Computed values

- HfCuAg2 in P4/nmm: r²SCAN mass per unit volume 11.15 g/cc, formation energy with respect to competing phases 41 meV/atom, cohesive energy (E_coh) 4.06 eV atom⁻¹, density of states at the Fermi level 0.40 per eV per atom
- LaYIn₄ in Imm2, no. 44: r²SCAN mass per unit volume 7.02 g/cc, formation energy with respect to competing phases 25 meV/atom, cohesive energy (E_coh) 3.55 eV atom⁻¹, density of states at the Fermi level 0.54 per eV per atom